DFT results

formula; symmetry; system; functional; volume [Å³/atom]
CsRbPt3S4; Cmmm; -; PBEsol; 25.6
ZrTiMo2Si4; Pmm2; -; r2SCAN; 15.7
Pb2AsTaO6; Fm-3m; -; PBE; 14.1
Ti4CdAlC2; P-6m2; (10-10) in-plane biaxial strain of +0.8%; PBEsol; 14.3